Calculated properties

formula; system; theory; remark; d(Sr–O) between the attacked and leaving atoms [Å]; distance between the attacked Sr and the O of the molecule [Å]; r(O_mol···H_transferred) [Å]; d(O_leaving–H_transferred) [Å]
amorphous SrTiO3; reaction Sr-O + H2O → Sr-OH + H-O of one molecule with one Sr-O bond, at one 2.63 Å bond picked for a low transition state, with the attacked Sr bonded to 7 O, and the leaving O to 1 Ti and 3 Sr at angles of 90°, 118° and 145° to the bond, with the molecule beside it, before it reacts; r2SCAN+rVV10; "a learned potential made the glass; other bonds change too"; 2.71; 2.73; 1.05; 1.47